Simulation summary

Crystal, Space group, System, Functional, Theoretical electronic band gap [eV]
(11-20) Ga4AlN2As3 surface, R3m, film thickness 5.5 Å, HSE06, 1.3
(10-10) SrAl surface, P63/mmc, film thickness 11.6 Å, PBEsol, 0.0
TaMo2C, -, "slab model of the (11-20) surface, thickness t ≈ 8 Å (ordered-cell indices), W substitution at the outermost Mo sites", HSE06, 0.0
HfPo, P63/mmc, -, HSE06, 0.0
(100) Rh2In2Sn surface, P4/mbm, film thickness 10.6 Å, PBEsol, 0.0
Mg3Sc2SiO8, Cm, -, RS-DDH, 6.6
(11-20) InGa2BAs4 surface, R3m, film thickness 7.8 Å, HSE03, 1.3
TiNb11, P2/m, -, r²SCAN, 0.0
ordered GaSe0.75S0.25, Cm, -, HSE06@PBE, 1.9
K2NiO2, I4/mmm, "(110) surface, 11.1 Å film", HSE06, 3.7
(001) Ti4C2O surface, C2/m, film thickness 4.6 Å, HSE06, 0.0
AlCl3, R-3, "2D sheet, 3L", HLE17, 6.3